Na4ZrSnSe6 [P1] by DFT (PBEsol) (remark: doubtful: the cell and its end members may not have kept one structure) => energy of mixing ΔE_mix (reference states: Na₂SnSe₃ and Na₂ZrSe₃, both in space group P1̄) 4.689 meV/atom